According to ωB97X-D3(BJ), gaseous CrCpF⁺ (quartet, cation of: (cyclopentadienyl)fluorochromium) has a shortest Cr–C bond length (central atom to ligand) of 2.161 Å, a longest centre–ligand distance r_max(Cr–C) of 2.216 Å, a Cr-F internuclear distance of 1.732 Å and a θ(Cp-Cr-F) of 151 deg.